formula; space group; case; theory; result
Ruddlesden-Popper Ca3O7Ru2; -; -; PBEsol+DMFT at 600 K; magnetic ions' share of the states at the poorer edge of that gap 0.00 %
perovskite CrO3Tl; -; -; HSE06; energy of formation -1.43 eV/atom
SmRh2Ge2; I4/mmm; -; r2SCAN; "shear modulus 73 GPa; Young's modulus 187 GPa"
HfWN2; P4/mmm; no spin; r2SCAN; volume 10.8 Å³/atom
MgO4Te; P21/c; -; r2SCAN; net moment 0.00 μB/atom
MoPd8; I4/mmm; (110) surface; r2SCAN; work function 4.79 eV
Mn2O5Sr2; Pbam; -; r2SCAN+U; theoretical band gap 1.97 eV
Br2Nd2O8Zr3; Pbcn; -; r2SCAN+rVV10; volume 16.5 Å³/atom